Simulation summary

Formula, Space group, System, Theory, Remark, Result
LaIr3Pt2, P6/mmm, -, DFT-r2SCAN, -, density of states within about 0.4 eV of the Fermi level 0.768 states/eV per atom
Al8Cu4Rh3Co, Imm2, -, DFT (LDA), -, density of states within about 0.4 eV of the Fermi level 0.130 states/eV per atom
Ni12Gd2As7, P-6, -, DFT-r2SCAN, -, density of states within about 0.4 eV of the Fermi level 0.565 states/eV per atom; spin polarisation near the Fermi level -4.21 %; largest spin moment on one atom 7.107 μB
Mn2PtNi9, Cmmm, -, DFT-r2SCAN, -, density of states within about 0.4 eV of the Fermi level 0.828 states/eV per atom; spin polarisation near the Fermi level -52.03 %; largest spin moment on one atom 3.629 μB
Zr3Sb4, I4/mmm, "substitutional niobium impurity at the zirconium site (14-fold site), 1 in every 15 substituted", DFT-PBEsol, -, density of states within about 0.4 eV of the Fermi level 0.543 states/eV per atom
Ni7PdFe4, P-1, -, OFR2, -, density of states within about 0.4 eV of the Fermi level 0.925 states/eV per atom; spin polarisation near the Fermi level -62.96 %; largest spin moment on one atom 2.850 μB
Ga8Mg3Sr3, C2/m, -, DFT-HSE06, -, density of states within about 0.4 eV of the Fermi level 0.248 states/eV per atom
Pd3CaSi2, Imm2, "substitutional arsenic impurity at the silicon site (site 2 of 2), 1 in every 12 substituted", DFT-PBEsol, -, density of states within about 0.4 eV of the Fermi level 0.376 states/eV per atom
Ti2CSi MAX phase, -, "neutral native carbon interstitial, periodic cell with 32 atoms", DFT-r2SCAN, -, density of states within about 0.4 eV of the Fermi level 0.339 states/eV per atom
Sn2BaGe2, I4/mmm, "substitutional strontium impurity at the barium site, 1 in every 5 substituted", rev-vdW-DF2, -, density of states within about 0.4 eV of the Fermi level 0.385 states/eV per atom
W3Ti2C2N3, P3m1, "substitutional fluorine impurity at the carbon site (next to 6 W), 1 in every 8 substituted", r²SCAN+rVV10, -, density of states within about 0.4 eV of the Fermi level 0.374 states/eV per atom; spin polarisation near the Fermi level -6.14 %; net spin moment of the cell 5.538 μB; largest spin moment on one atom 0.487 μB
Hf3ZrO, R-3m, "Sn substituting for Zr, 1 in 7", DFT-r2SCAN, -, density of states within about 0.4 eV of the Fermi level 0.672 states/eV per atom
RbF2, I4/mmm, "substitutional oxygen impurity at the fluorine site, 1 in every 16 substituted", DFT-PBEsol, -, density of states within about 0.4 eV of the Fermi level 0.996 states/eV per atom
MoW5Ta2, Pbam, -, optB88-vdW, -, density of states within about 0.4 eV of the Fermi level 0.431 states/eV per atom
Zr4SnC2As, Amm2, -, vdW-DF2, -, density of states within about 0.4 eV of the Fermi level 0.364 states/eV per atom
Pt4Al3In3, Cm, -, DFT-PBEsol, -, density of states within about 0.4 eV of the Fermi level 0.203 states/eV per atom; energy of mixing from Pt2In3 and Pt2Al3 in the P-3m1 structure 26.56 meV/atom
AlB2-type YB2, P6/mmm, -, AM05, -, density of states within about 0.4 eV of the Fermi level 0.341 states/eV per atom
Al2ZnNi3, P4/mmm, "substitutional copper impurity at the aluminum site, 1 in every 8 substituted", DFT-HSE06, -, density of states within about 0.4 eV of the Fermi level 0.378 states/eV per atom
Ru4VSc3, R-3m, "substitutional tungsten impurity at the vanadium site, 1 in every 4 substituted", DFT-HSE06, -, density of states within about 0.4 eV of the Fermi level 0.381 states/eV per atom
Al2Cu3Ni, P3m1, "substitutional silicon impurity at the aluminum site (site 3 of 4), with 25% silicon", DFT-r2SCAN, "doubtful: the cells may be in different spin or electronic states, so their differences needn't come from the stated change", density of states within about 0.4 eV of the Fermi level 0.474 states/eV per atom; net spin moment of the cell 0.501 μB
ZrNbFe3Co, R3m, -, DFT-r2SCAN, not the ground state, density of states within about 0.4 eV of the Fermi level 1.043 states/eV per atom; spin polarisation near the Fermi level -12.09 %
ZrLaGe, I4/mmm, "neutral vacant germanium site, periodic cell with 30 atoms", DFT-PBEsol, -, density of states within about 0.4 eV of the Fermi level 1.233 states/eV per atom
InAg, P6/mmm, -, r²SCAN+SOC, -, density of states within about 0.4 eV of the Fermi level 0.343 states/eV per atom
Mo5Nb, C2/m, "neutral molybdenum-on-niobium antisite defect, periodic cell with 36 atoms", DFT-PBEsol, -, density of states within about 0.4 eV of the Fermi level 0.585 states/eV per atom